First-principles data

Formula	Functional	Remark	Form. energy [eV/atom]
glassy silicon lanthanum strontium oxide (Si0.59La0.22Sr0.19O1.7)	DFT (r2SCAN)	a learned potential made the glass	-3.194
glassy Si26.9La10.5O48.8N13.8	DFT (r2SCAN)	a learned potential made the glass	-2.701
glassy silicon lanthanum aluminum oxide (Si0.56La0.3Al0.14O1.78)	DFT (r2SCAN)	a learned potential made the glass	-3.199